Formula; Space group; Case; Theory; Remark; Result
(2×1)-reconstructed Si(100) surface with each dimer atom capped by a single H; -; "band of the C-H stretch of CH2 bonded to C and N (the lower in wavenumber of 2 such; 2 modes per cell) at the reacting site after the step Si-H* + Hf(NEtMe)4 → Si-Hf(NEtMe)3* + HNEtMe, computational cell 1.2 nm² in area"; r2SCAN+rVV10; the product may have lower forms; "harmonic freq. (intensity-weighted avg.) 2943 1/cm; anharmonic vibrational frequency in the Morse approximation 2806 1/cm; harmonic wavenumber with deuterium substituted for hydrogen 2147 1/cm"
a-SiO2 (4.1 OH/nm²); -; band of the O-H stretch of hydrogen-bonded OH bonded to Si (2 modes per cell) at the reacting site after the step O-H* + Si(nPr)(OMe)3 → O-Si(nPr)(OMe)2* + MeOH, computational cell 1.5 nm² in area; r2SCAN+rVV10; "such values missed their lab check in r2SCAN+rVV10; one small patch, and a learned potential made the glass; the product may have lower forms"; "harmonic freq. (intensity-weighted avg.) 3424 1/cm; harmonic wavenumber with deuterium substituted for hydrogen 2498 1/cm"
HfO2(-111) (monoclinic, hydroxylated, terminal OH 2.3/nm², bridging OH 2.3/nm²); -; band of the torsion of OH bonded to Hf (3 modes per cell), computational cell 1.3 nm² in area; r2SCAN+rVV10; such values missed their lab check in r2SCAN+rVV10; "harmonic freq. (intensity-weighted avg.) 533 1/cm; harmonic wavenumber with deuterium substituted for hydrogen 402 1/cm"
corundum (Al2O3); -; C-Ca pair (C_Al–Ca_Al), charge 0, C1 symmetry, local vibrational mode: the highest of 3, mainly a stretch of O-C; HSE06 at r2SCAN's lattice; its lab check passed, but had no case like this; ν_harm 1623 1/cm
β-Si3N4; P63/m; Ti on Si's site next to interstitial H, charge +1, C1 symmetry, local vibrational mode: the highest of 4, mainly a stretch of N-H; DFT (r2SCAN); rough, as the stretch pulls hard on its neighbours; "ν_harm 2521 1/cm; harmonic vibrational frequency of the deuterated defect (H → D) 1851 1/cm; harmonic vibrational frequency with one ¹⁴N atom 1.07 Å from the defect's H replaced by ¹⁵N 2515 1/cm"